1. Mn in fcc Cu at the Σ = 11 symmetric tilt boundary, GB plane (332), rotation axis [1-10], substitutional at the most open Cu site, one solute per 1.20 nm²: r2SCAN (remark: this method missed its lab check) E_seg vs. substitutional solute in bulk Cu (E_seg < 0: segregation favored) -0.25 eV